{"formula": "YGaTe2", "sg": "R-3m, #166", "xc": "r2SCAN+rVV10", "CIELAB lightness L*": 70, "colour parameter a*": 1, "CIE 1976 b* coordinate": -8, "chroma C*": 8}
{"formula": "IrAuZn2", "sg": "P4/mmm, #123", "xc": "r2SCAN", "CIELAB lightness L*": 82, "colour parameter a*": -1, "CIE 1976 b* coordinate": 11, "chroma C*": 11}
{"formula": "Ca2Au4Al3", "sg": "Cmce", "xc": "r2SCAN", "CIELAB lightness L*": 87, "colour parameter a*": -1, "CIE 1976 b* coordinate": 3, "chroma C*": 3}
{"formula": "Mg14InSn", "sg": "P4/mmm", "xc": "r2SCAN", "CIELAB lightness L*": 94, "colour parameter a*": 0.00, "CIE 1976 b* coordinate": 0.00, "chroma C*": 0.00}